Simulation summary

crystal  method  remark  result
direct dissociation of CO* to adsorbed C and adsorbed O over Ru(0001)  RPBE//rev-vdW-DF2  -  reaction barrier measured from the adsorbed reactant 2.42 eV; transition-state energy relative to the gas-phase reactant 0.77 eV
COOH* dissociation to CO2* + H* at the (111) surface of molybdenum  optB88-vdW//rev-vdW-DF2  the same calculation in rev-vdW-DF2 missed its lab check  reaction barrier measured from the adsorbed reactant 0.53 eV
CN* → C* + N* on the Si-terminated (110) surface of Mo3Si  rev-vdW-DF2  this method missed its lab check; the barrier may be too low, as DFT didn't follow the whole path  reaction barrier measured from the adsorbed reactant 1.11 eV
the reaction SiClOCH(CH2N(CH3)2)(CH3)* → SiOCH(CH2N(CH3)2)(CH3)* + Cl* on Ni/Si-terminated NiSi(111)  rev-vdW-DF2  this method missed its lab check  reaction barrier measured from the adsorbed reactant 0.46 eV